* Cs1 I1 O3 [Pmn2_1, orthorhombic]: r2SCAN meta-GGA formation energy -1.02 eV atom⁻¹; vs measured: Cs1 I1 O3 (phase not stated): formation enthalpy -526.3 kJ/mol (298 K)
* Cl6 N1 P1 Si1 [C2/m, monoclinic]: r2SCAN+D4 formation energy -1.05 eV atom⁻¹
* Os2 Sn1 Ta7 [R-3m, rhombohedral]: r2SCAN meta-GGA formation energy -0.20 eV atom⁻¹
* Co1 F4 K1 [P4/mbm, tetragonal]: r2SCAN+U formation energy -2.50 eV atom⁻¹
* Cr3Ge [Pm-3n]: r2SCAN meta-GGA formation energy 0.03 eV atom⁻¹
* Cs2 F6 K1 Tl1 [Fm-3m, cubic]: r2SCAN meta-GGA formation energy -2.69 eV atom⁻¹
* Cr1 Li2 O4 Sr1 [I-42m, tetragonal]: r2SCAN+U formation energy -2.46 eV atom⁻¹
* K1 Ni3 Te3 [Immm, orthorhombic]: r2SCAN+rVV10 formation energy -0.36 eV atom⁻¹
* brannerite-type MnV2O6 [C2/m, monoclinic]: r2SCAN meta-GGA formation energy -2.46 eV atom⁻¹; vs measured: formation enthalpy -477.9 kcal/mol (298 K, calorimetry)
* AcNbO4 [I41/a]: r2SCAN meta-GGA formation energy -3.42 eV atom⁻¹
* Co1 Mn1 S2 [R-3m, rhombohedral]: r2SCAN meta-GGA formation energy -0.69 eV atom⁻¹
* K1 Nb1 Se2 [P6_3/mmc, hexagonal]: r2SCAN+rVV10 formation energy -1.20 eV atom⁻¹